When SrPdSi₃ [I4mm, tetragonal] is calculated with mBEEF, the density of states within about 0.2 eV of the Fermi energy is 0.326 states/eV per atom.